Computed values

We ran r2SCAN+rVV10 on the band of the rock of CH3 bonded to Si (the highest in wavenumber of 3 such; 3 modes per cell) at the reacting site before the step O-SiMe3* + AlCl3 → O-AlCl2* + SiMe3Cl (earlier: SiMe3(NMe2) binds at O-H and loses NMe2 as HNMe2) on hydroxylated α-cristobalite SiO₂(101) (single silanols, 4.9 OH/nm²) (1.6 nm² surface cell) (remark: such values missed their lab check in r2SCAN+rVV10) and found that its harmonic wavenumber of the band's lowest mode is 852 cm-1, its harmonic wavenumber of the band's highest mode is 874 cm-1, its harmonic wavenumber (as seen by a field normal to the surface) is 874 cm-1 and its harmonic wavenumber (as seen by a field parallel to the surface) is 856 cm-1.
We ran r2SCAN+rVV10 on the band of the rock of CH3 bonded to C (mixed with the rock of CH3 bonded to N; the higher in wavenumber of 2 such; 2 modes per cell) at the reacting site before the step N-Hf(NH2)(NEtMe)2* + NH3 → N-Hf(NH2)2(NEtMe)* + HNEtMe (earlier: Hf(NEtMe)4 binds at N-H and loses NEtMe as HNEtMe, then NH3 replaces the grafted group's NEtMe with NH2, releasing HNEtMe) on β-Si₃N₄(0001) surface terminated with 6.0 NH₂ and 6.0 NH per nm² (1.5 nm² surface cell) (remark: such values missed their lab check in r2SCAN+rVV10) and found that its harmonic wavenumber of the band's lowest mode is 1086 cm-1 and its harmonic wavenumber of the band's highest mode is 1096 cm-1.
When the band of the O-H stretch of hydrogen-bonded OH bonded to two Hf (3 modes per cell) at the reacting site before the step N-H* + HfCl4 → N-HfCl3* + HCl on aminated m-HfO₂(001) carrying 3.8 μ2-NH₂ and 3.8 μ2-OH per nm² (1.1 nm² surface cell) is calculated with r2SCAN+rVV10 (remark: such values missed their lab check in r2SCAN+rVV10), the harmonic wavenumber of the band's lowest mode is 3069 cm-1 and the harmonic wavenumber of the band's highest mode is 3082 cm-1.
When the band of the rock of CH3 bonded to N (mixed with the rock of CH3 bonded to C; N-C stretch of CH2 bonded to C and N; the higher in wavenumber of 2 such; 6 modes per cell) at the reacting site after the step Hf(NEtMe)4 → Hf(NEtMe)3* + NEtMe* on adsorbate-free Ge(100) with tilted dimers in a p(2×2) arrangement (1.3 nm² surface cell) is calculated with r2SCAN+rVV10 (remark: the product may have lower forms), the harmonic wavenumber of the band's lowest mode is 1139 cm-1, the harmonic wavenumber of the band's highest mode is 1232 cm-1, the harmonic wavenumber (as seen by a field normal to the surface) is 1224 cm-1 and the harmonic wavenumber (as seen by a field parallel to the surface) is 1161 cm-1.
We ran r2SCAN+rVV10 on the band of the bend of CH bonded to two C and Ru (mixed with the C-C stretch of CH bonded to two C and Ru; the 2nd highest in wavenumber of 7 such; 2 modes per cell) at the reacting site after the step C5H5* → C5H4* + H* (earlier: Cp is adsorbed alone) on pristine Ru(0001) (1.0 nm² surface cell) (remark: such values missed their lab check in r2SCAN+rVV10; the product may have lower forms) and found that its harmonic wavenumber of the band's lowest mode is 1231 cm-1 and its harmonic wavenumber of the band's highest mode is 1245 cm-1.
We ran r2SCAN+rVV10 on the band of the symmetric C-H stretch of CH3 bonded to O (2 modes per cell) at the reacting site after the step O-H* + SiPh(OMe)3 → O-SiPh(OMe)2* + MeOH on hydroxyl-terminated α-Al₂O₃(0001) (15.3 μ-OH/nm²) (1.4 nm² surface cell) (remark: such values missed their lab check in r2SCAN+rVV10; the product may have lower forms) and found that its harmonic wavenumber of the band's lowest mode is 2986 cm-1, its harmonic wavenumber of the band's highest mode is 3001 cm-1, its harmonic wavenumber (as seen by a field normal to the surface) is 2993 cm-1 and its harmonic wavenumber (as seen by a field parallel to the surface) is 3000 cm-1.
When the band of the antisymmetric C-H stretch of CH3 bonded to Sn (6 modes per cell) at the reacting site before the step O-SnMe3* + H2O → O-SnMe2(OH)* + CH4 (earlier: SnMe4 binds at O-H and loses Me as CH4) on a-InGaZnO₄ terminated by OH at an areal density of 6.9 nm⁻² (1.2 nm² surface cell) is calculated with r2SCAN+rVV10 (remark: such values missed their lab check in r2SCAN+rVV10; one small patch, and a learned potential made the glass), the harmonic wavenumber of the band's lowest mode is 3111 cm-1, the harmonic wavenumber of the band's highest mode is 3150 cm-1, the harmonic wavenumber (as seen by a field normal to the surface) is 3121 cm-1 and the harmonic wavenumber (as seen by a field parallel to the surface) is 3135 cm-1.
When the band of the C-H stretch of CH bonded to two C and Co (5 modes per cell) at the reacting site after the step CoCp(CO)2 → Co(C5H5)(CO)* + CO* on pristine Rh(111) (1.0 nm² surface cell) is calculated with r2SCAN+rVV10 (remark: such values missed their lab check in r2SCAN+rVV10; the product may have lower forms), the harmonic wavenumber of the band's lowest mode is 3191 cm-1 and the harmonic wavenumber of the band's highest mode is 3238 cm-1.